crystal & symmetry & case & theory & work function [eV] & observed \\
\hline
hexagonal tungsten disilicide & - & (0001) slab, 6.6 Å thick layer & PBEsol & 4.39 & WSi2 (I4/mmm): work function 4.62 eV \\
tetragonal lutetium nickel borocarbide & I4/mmm & (100) slab, 5.2 Å thick layer & PBE & 4.22 & - \\